Calculated properties

compound & symmetry & case & functional & result \\
\hline
MgV₄O₈ & C2 & (001) face, top layer V₂O₂, then O & r2SCAN+U & local moment on the vanadium atoms nearest the surface 0.88 Bohr magnetons \\
Ni3Pt & I4/mmm & (112) surface, ending in Ni3Pt over Ni3Pt & r2SCAN & local moment on the nickel atoms nearest the surface 0.95 Bohr magnetons; local moment on the platinum atoms nearest the surface 0.35 Bohr magnetons \\
CeAg₂Ge₂ & I4/mmm & (101) face, top layer half a plane of Ce, then Ag & r2SCAN & local moment on the cerium atoms nearest the surface 1.08 Bohr magnetons \\
AgPtF₆ & P1̄ & (112) face, top layer F, then F and 4 F & r2SCAN & local moment on the silver atoms nearest the surface 0.38 Bohr magnetons \\
BaCoN3 & C2/m & (001) surface, ending in N over N and Ba & r2SCAN & local moment on the cobalt atoms nearest the surface 1.05 Bohr magnetons \\
manganese aluminum & Pmma & (101) face, top layer Al, then Mn and Al & r2SCAN & local moment on the manganese atoms nearest the surface 3.94 Bohr magnetons \\
CsCl-type FeCo & - & (110) face, top layer FeCo, then FeCo & r2SCAN & local moment on the iron atoms nearest the surface 3.14 Bohr magnetons; local moment on the cobalt atoms nearest the surface 1.94 Bohr magnetons \\
Ba2Yb(BO3)2Cl & P21/m & (001) surface, ending in Ba over Cl & r2SCAN & local moment on the ytterbium atoms nearest the surface 0.93 Bohr magnetons \\